Formula	Case	Theory	Remark	Result
the gas-phase dissociative ionization e⁻ + GeH2(py) → GeH(py) + H⁺ + 2 e⁻	py: pyridine	PBE0-D3(BJ)//ωB97X-D3(BJ)	not checked against measurements	thermodynamic threshold (T = 0 K) 16.34 eV
amorphous In-Ga-Zn-O (In:Ga:Zn = 4:2:3)	O atom (bonded to 1 In, 2 Ga and 1 Zn; 3.23 Å from the defect) at an O vacancy (charge +2; the missing O was bonded to 2 In and 1 Ga; nearest metals In at 2.3 Å, In at 2.3 Å, Ga at 2.4 Å, Zn at 2.6 Å and Zn at 3.4 Å)	LAK on r²SCAN geometries	such values missed their lab check; a learned potential made the glass; the sign means little, as η is near 1	¹⁷O C_Q 1.91 MHz